Calculated properties

At the DFT (LDA) level, a nanosheet of r-boron nitride (space group R3m) (2 monolayers) shows a cleavage energy of 0.16 J/m².
At the DFT (LDA) level, a neutral Hf vacancy (4-fold site) in Hf3TiO8 (space group I-42m) (24-atom cell, from the pure elements) shows a formation enthalpy of 17.80 eV.
At the DFT (PBEsol) level, the In_Si defect in CoNiSi4 (space group P4/mmm) ((001)-oriented, in-plane biaxial strain of -1%, 1 of 16 sites doped) shows a unit-cell edge length a of 3.733 angstrom, a cell length c of 5.535 angstrom, a ⟨dNN⟩ (dopant site, 4-fold coordination) of 2.433 angstrom and a relative variation of the volume per atom of 2.527 %.
At the DFT (r2SCAN) level, a nanosheet of tantalum disulfide (at an in-plane biaxial strain of +4%) shows a vacuum work function of 6.11 eV.